compound, space group, method, remark, formation enthalpy [eV atom⁻¹]
MgAl2, Fd-3m, PET-OMAD-S (machine-learned potential), -, 0.0
VNbCrN3, P-62m, LAK, doubtful: it includes the strain energy of another functional's geometry, -0.9
ordered MgS0.6Se0.4, R3m, DFT-LDA, -, -1.4
InB2N2P, Cm, rVV10, -, -0.2